1. BaAl2O4 (P6322), -2.4% biaxial strain in the (0001) plane: rigid-ion Morse (force field) strain energy E_s 9.563 meV per atom, average in-plane normal stress (+ tensile, − compressive) -4.511 GPa
2. In2BiSb (P21/m), -0.75% biaxial strain in the (100) plane: PBEsol volume per atom 28.3 Å³/atom